Simulation summary

We ran r2SCAN+rVV10 on the reaction MoCl5 → MoCl4* + Cl* at a full inhibitor layer of pyridine (bound by pyridine → C5H4N* + ½ H2; 4.2 per nm²) on bare Pt(111) (1.67 nm² cell) and found that its Bader net atomic charge of the reacting Pt at the saddle point is 0.11 e, its Bader net atomic charge of the reacting Mo at the saddle point is 1.68 e and its Bader net atomic charge of the reacting Cl at the saddle point is -0.52 e.